Simulation summary

CaO3Pt (space group Pnma), temperature: 300 K; r2SCAN; frequency at 50% cumulative lattice thermal conductivity 69 cm^-1; frequency at 90% cumulative lattice thermal conductivity 212 cm^-1
Cd2OS (space group Cmc21), temperature: 300 K; r2SCAN; frequency at 50% cumulative lattice thermal conductivity 41 cm^-1; frequency at 90% cumulative lattice thermal conductivity 132 cm^-1
HfTe3 (space group P21/m), temperature: 600 K; r2SCAN+rVV10; frequency at 50% cumulative lattice thermal conductivity 40 cm^-1; frequency at 90% cumulative lattice thermal conductivity 92 cm^-1
CoCsS3Tm (space group Cmcm), temperature: 300 K; r2SCAN+rVV10; frequency at 50% cumulative lattice thermal conductivity 53 cm^-1; frequency at 90% cumulative lattice thermal conductivity 120 cm^-1
SnGeSe2 (space group Pmn21), at 300 K; r2SCAN+rVV10; frequency at 50% cumulative lattice thermal conductivity 44 cm^-1; frequency at 90% cumulative lattice thermal conductivity 101 cm^-1
GaGeSb (space group P-3m1), temperature: 300 K; r2SCAN+rVV10; frequency at 50% cumulative lattice thermal conductivity 44 cm^-1; frequency at 90% cumulative lattice thermal conductivity 94 cm^-1
F8MoV2 (space group C2/m), temperature: 300 K; r2SCAN+U; frequency at 50% cumulative lattice thermal conductivity 60 cm^-1; frequency at 90% cumulative lattice thermal conductivity 208 cm^-1
melilite-type Be2GeO7Y2, temperature: 600 K; r2SCAN; frequency at 50% cumulative lattice thermal conductivity 67 cm^-1; frequency at 90% cumulative lattice thermal conductivity 292 cm^-1
LiSrSb (space group Pnma), at 600 K; r2SCAN+rVV10; frequency at 50% cumulative lattice thermal conductivity 55 cm^-1; frequency at 90% cumulative lattice thermal conductivity 92 cm^-1
F6PtRh (space group P-1), temperature: 600 K; r2SCAN; frequency at 50% cumulative lattice thermal conductivity 66 cm^-1; frequency at 90% cumulative lattice thermal conductivity 164 cm^-1
Zn5Se4S (space group R3m), at 300 K; r2SCAN; frequency at 50% cumulative lattice thermal conductivity 41 cm^-1; frequency at 90% cumulative lattice thermal conductivity 89 cm^-1
L12 Pd3Sn (space group Pm-3m), at 300 K; r2SCAN; frequency at 50% cumulative lattice thermal conductivity 75 cm^-1; frequency at 90% cumulative lattice thermal conductivity 140 cm^-1